When Ti<sub>5</sub>Nb<sub>3</sub> in No. 123 is calculated with r²SCAN, the heat of formation is 0.08 eV atom⁻¹.
When ordered InAs<sub>0.25</sub>Sb<sub>0.75</sub> in No. 25 (+2% biaxial strain parallel to (001)) is calculated with r²SCAN (remark: doubtful: differences from other cells or methods may come from unequal k-meshes, smearings or other settings), the frequency of the lowest Γ-point optical mode (negative values denote imaginary frequencies) is 41.52 cm⁻¹.